Task: estimate the r2SCAN + SOC result for Fe₃PdP₄ (Pm).
Answer: μ_orb of Pd (spins ∥ [1 0 0.05]) 0.004 μ_B

Task: estimate the r2SCAN + SOC result for Sr₃MgOs₂O₉ (P3̄m1).
Answer: magnetocrystalline anisotropy constant 0.91 MJ/m³ and magnetocrystalline energy 0.53 meV per magnetic atom

Task: estimate the DFT (r2SCAN) result for ZrRuRhSn (F4̄3m).
Answer: magnon stiffness 1210 meV Å² and exchange stiffness A 7.1 pJ/m

Q: What does DFT (r2SCAN) give for LaPdAuSn₂ (P2₁/m)?
A: The Vzz at the Au nucleus is -3.88 ×10²¹ V/m², the EFG asymmetry (Au) is 0.04, the magnitude of the Au quadrupole coupling constant is 51.3 MHz and the highest NQR transition frequency for Au is 25.6 MHz.

Task: estimate the r2SCAN+rVV10 result for KIrHCl₆ (P1).
Answer: size of the spin moment per iridium atom with spin-orbit interaction included 0.37 μ_B

Q: What does DFT (r2SCAN) give for NiCu₂Au₄ (I4/mmm)?
A: The Vzz at the Au nucleus is 16.3 ×10²¹ V/m², the EFG asymmetry (Au) is 0.14, the magnitude of the Au quadrupole coupling constant is 216 MHz and the highest NQR transition frequency for Au is 108 MHz.

Q: What does DFT (r2SCAN) give for recoil-free γ-ray resonance absorption by osmium-189 in Cm₃Os₂O₁₀ (P1̄)?
A: The Mössbauer quadrupole coupling of osmium is 11.47 mm/s, the Vzz at the Os nucleus is 16.1 ×10²¹ V/m² and the EFG asymmetry (Os) is 1.

Task: estimate the r2SCAN + SOC result for WFeRhIr (I4̄m2).
Answer: Rh orbital moment for magnetization along the a axis 0.006 μ_B and Ir orbital moment for magnetization along the a axis 0.012 μ_B